First-principles data

| crystal | case | functional | remark | core-level C 1s binding-energy shift (relative to C bonded to 4 H in gaseous CH4) [eV] | final-state (screening) part of the C 1s shift (relative to C bonded to 4 H in gaseous CH4) [eV] |
|---|---|---|---|---|---|
| α-cristobalite SiO$_2$ (101) with silanol number α$_{OH}$ = 4.9 nm⁻² (single silanols) | C atom (in C8H17FeN2; bonded to 3 H and C; C-C 1.53 Å; one of 4 alike) of the adsorbed product of the step O-H* + Fe(iPr-amd)2 → O-Fe(iPr-amd)* + HiPr-amd (iPr-amd = N,N'-diisopropylacetamidinato), coverage 0.61 per nm² | r2SCAN ΔSCF on r2SCAN+rVV10 geometries | not checked against measurements; the product may have lower forms; less sure, as electrons probably drifted into a level that the hole pulls down | -0.90 | -1.50 |